Simulation summary

## a-Ta2O5 (4.7 OH/nm²), Ta atom (in C12H29N3Ta; bonded to 3 N, and to 2 O of the surface) of the adsorbed product of the step O-H* + Ta(NtBu)(NEt2)3 → O-Ta(NtBu)(NEt2)2* + HNEt2, adsorbed at an areal density of 0.79/nm²
r2SCAN on r2SCAN+rVV10 geometries results
remark: one small patch, and a learned potential made the glass; the surface is metastable, as it has a lower form; the product may have lower forms
Bader charge of Ta (ground state): 2.52 e
Bader charge of Ta (with the core hole, counting its charge): 2.32 e
adsorbate's gain of Bader electrons with the core hole (which overstates the charge transfer): 0.23

## extra Ta atom in organosilicate glass (SiCOH) with CH2 as a quarter of its bridges, charge +3 e, most stable site in each amorphous cell, cell-averaged
DFT-r2SCAN results
remark: the glass is a bond-switching model
Bader charge of Ta: 2.58 e
net spin moment: 0.0 μB